silicon (100)-(2×1) with a single fluorine on each dimer atom, etch step (*Si)2(*SiF)SiF + HF(g) → (*Si)2SiF2 + *SiHF (HF breaking the Si-Si dimer bond), 1.18 nm² cell; transition-state theory on RPBE//r²SCAN+rVV10 (remark: r2SCAN+rVV10 missed its lab check on barriers); common logarithm of the reaction frequency per free site in s⁻¹ at 25 °C, gas supplied at 1 Torr -21.7; common logarithm of the reaction frequency per free site in s⁻¹ at 250 °C, gas supplied at 1 Torr -11.0; common logarithm of the reaction frequency per free site in s⁻¹ at 600 °C, gas supplied at 1 Torr -5.2
chlorine-covered germanium (111) surface, reaction SiH4(g) + Cl* → H* + SiH3Cl(g) (exchange with a surface group; the two bonds swap partners) at a surface Ge atom, 1.25 nm² cell; transition-state theory on RPBE//r²SCAN+rVV10 (remark: not checked against measurements); log10 of the number of barrier crossings per second per free site from the gas at 1 Torr, 300 °C -17.3; log10 of the number of barrier crossings per second per free site from the gas at 1 Torr, 400 °C -14.2; log10 of the number of barrier crossings per second per free site from the gas at 1 Torr, 500 °C -12.0
amorphous Si3N4 with 4.3 NH2 and 4.3 NH per nm², etch step (*N)3SiF + H2O(g) → (*N)2SiF(OH) + *NH (H2O breaking the Si-N back bond), at the Si that starts bonded to F at 1.61, N at 1.74, N at 1.74 and N at 1.75 Å, whose 1.74 Å bond breaks, 1.16 nm² cell; transition-state theory on rev-vdW-DF2//r²SCAN+rVV10 (remark: r2SCAN+rVV10 missed its lab check on barriers; a lower path may exist; its edge-sharing tetrahedra may be unusually reactive; one patch of a glass that a learned potential made; one site of one small amorphous model; the surface is metastable, as it has a lower form); decadic logarithm of the barrier-crossing frequency per vacant site in s⁻¹ from the gas at 1 Torr and 25 °C -23.2; decadic logarithm of the barrier-crossing frequency per vacant site in s⁻¹ from the gas at 1 Torr and 250 °C -12.4; decadic logarithm of the barrier-crossing frequency per vacant site in s⁻¹ from the gas at 1 Torr and 600 °C -6.5; base-10 logarithm of the first-order rate constant in s⁻¹ for reaction of the adsorbed reactant at 25 °C -22.0; base-10 logarithm of the first-order rate constant in s⁻¹ for reaction of the adsorbed reactant at 250 °C -7.6; base-10 logarithm of the first-order rate constant in s⁻¹ for reaction of the adsorbed reactant at 600 °C 0.1
otherwise H-covered 4H-SiC(0001) with bilayer steps, reaction SiH2Cl2(g) → SiHCl2* + H* (dissociative adsorption; SiHCl2 goes to the C atom and H to the Si atom) at an atom of a step's edge and the lower terrace's nearest (bare C and bare Si), 2.62 nm² cell; transition-state theory on RPBE//r²SCAN+rVV10 (remark: r2SCAN+rVV10 missed its lab check on barriers; a barrierless path may exist; a lower path may exist); log10 of the number of barrier crossings per second per free site from the gas at 1 Torr, 1100 °C -0.7; log10 of the number of barrier crossings per second per free site from the gas at 1 Torr, 1350 °C -0.3; log10 of the number of barrier crossings per second per free site from the gas at 1 Torr, 1600 °C 0.0
amorphous SiO₂ functionalized with Si-CH₃ at 4.1 groups per nm², etch step (*O)3Si(CH3) + HCl(g) → (*O)2SiCl(CH3) + *OH (HCl breaking the Si-O back bond), at the Si that starts bonded to O at 1.61, O at 1.64, O at 1.66 and C at 1.84 Å, whose 1.66 Å bond breaks, 1.45 nm² cell; transition-state theory on HSE06-D3(BJ)//r²SCAN+rVV10 with a ωB97M-V cluster correction (remark: r2SCAN+rVV10 missed its lab check on barriers; may include the release of crowding strain; one patch of a glass that a learned potential made; one site of one small amorphous model); decadic logarithm of the barrier-crossing frequency per vacant site in s⁻¹ from the gas at 1 Torr and 25 °C -17.8; decadic logarithm of the barrier-crossing frequency per vacant site in s⁻¹ from the gas at 1 Torr and 250 °C -9.2; decadic logarithm of the barrier-crossing frequency per vacant site in s⁻¹ from the gas at 1 Torr and 600 °C -4.6; base-10 logarithm of the first-order rate constant in s⁻¹ for reaction of the adsorbed reactant at 25 °C -14.1; base-10 logarithm of the first-order rate constant in s⁻¹ for reaction of the adsorbed reactant at 250 °C -3.2; base-10 logarithm of the first-order rate constant in s⁻¹ for reaction of the adsorbed reactant at 600 °C 2.6
clean Si0.5Ge0.5(001)-2×1, strained to the lattice of Si (−2.0%), reaction SiH3CH3(g) → SiH2CH3* + H* (dissociative adsorption) at the two atoms of one dimer (bare Si and bare Si), 2.36 nm² cell; transition-state theory on r²SCAN+rVV10 (remark: this method missed its lab check on barriers; one random arrangement of the alloy); log10 of the number of barrier crossings per second per free site from the gas at 1 Torr, 400 °C 2.8; log10 of the number of barrier crossings per second per free site from the gas at 1 Torr, 600 °C 2.6; log10 of the number of barrier crossings per second per free site from the gas at 1 Torr, 800 °C 2.5; log10 of the number of barrier crossings per second per free site from the gas at 1 Torr, 1000 °C 2.5; log₁₀ of the first-order rate constant for reaction from the adsorbed state, in s⁻¹, at 400 °C 9.8; log₁₀ of the first-order rate constant for reaction from the adsorbed state, in s⁻¹, at 600 °C 10.3